Simulation summary

amorphous InGaZnO4, H atom (neighbours In at 1.84 Å (which has 4 O), Zn at 2.13 Å (5 O); nearest O at 2.65 and 2.76 Å) at an O vacancy holding one H (charge -1; as H on metal; the missing O was bonded to 1 In, 2 Ga and 1 Zn; nearest metals Ga at 2.0 Å, Zn at 2.0 Å, Ga at 2.2 Å, In at 2.4 Å and Zn at 3.3 Å) by LAK on r2SCAN geometries (remark: such values missed their lab check, which had only other elements; a learned potential made the glass; it may ionize in a larger cell; metals trap two of the electrons, and in HSE06 such forms are almost never as stable as charge +1) → quadrupole coupling C_Q of ²H 0.048 MHz, field-gradient asymmetry η 0.12